The (110) surface of RuPtNi3Al5 (space group P4mm) (6.3 Å film) was studied in HSE12, where its average DOS within approximately ±0.2 eV of the Fermi level equals 0.337 states/eV per atom.